1. rhombohedral Al4BAs3Bi2 (No. 160): r2SCAN density of states within about 0.2 eV of the Fermi level 0.057 states/eV per atom
2. trigonal GeSnS2Te2 (No. 156): PBEsol+SOC density of states within about 0.2 eV of the Fermi level 0.412 states/eV per atom
3. tetragonal Ti3MnFe2 (No. 123), pressure: 2 GPa: SCAN density of states within about 0.2 eV of the Fermi level 0.478 states/eV per atom, spin polarisation near the Fermi level -54.46 %, largest spin moment on one atom 0.866 μB
4. HfZrSi2As2 (P4mm): HSE06 (remark: doubtful) density of states within about 0.2 eV of the Fermi level 0.251 states/eV per atom
5. tetragonal Ga3In2Bi5 (No. 119), (100) biaxial strain, ε = +2.4%: optB88-vdW density of states within about 0.2 eV of the Fermi level 0.158 states/eV per atom
6. rhombohedral Zr4CN3 (No. 166), shear strain of +4.5% between the [0001] and [1-100] directions: vdW-DF-cx density of states within about 0.2 eV of the Fermi level 0.300 states/eV per atom
7. orthorhombic lanthanum monogermanide (No. 62): PBEsol density of states within about 0.2 eV of the Fermi level 0.859 states/eV per atom
8. tetragonal Sc3S4 (No. 139), (100) biaxial strain, ε = +0.8%: PBEsol density of states within about 0.2 eV of the Fermi level 0.267 states/eV per atom, energy relative to the unstrained cell 1.740 meV/atom, mean in-plane stress, positive in tension 1.772 GPa
9. Heusler Co2MnGa: LDA density of states within about 0.2 eV of the Fermi level 0.587 states/eV per atom, mean Fermi velocity 1.842 10⁵ m/s, spin polarisation near the Fermi level 76.78 %, largest spin moment on one atom 2.581 μB; vs experiment: ordered moment = 3 μB (L21, for Mn)
10. trigonal SrAu2AgAl2 (No. 164): r2SCAN density of states within about 0.2 eV of the Fermi level 0.308 states/eV per atom, Drude plasma energy (mean over directions) 5.307 eV, Drude plasma energy (in the basal plane) 6.406 eV, Drude plasma energy (along c) 1.556 eV, resistivity times mean free path, ρλ (mean over directions) 17.81 10⁻¹⁶ Ω m², resistivity times mean free path, ρλ (in the basal plane) 12.48 10⁻¹⁶ Ω m²
11. tetragonal Ti2VIr2CuGa2 (No. 115): HISS density of states within about 0.2 eV of the Fermi level 0.163 states/eV per atom, spin polarisation near the Fermi level 46.43 %, largest spin moment on one atom 2.459 μB
12. hexagonal BaPtZn (No. 194): r²SCAN-L (remark: doubtful) density of states within about 0.2 eV of the Fermi level 0.455 states/eV per atom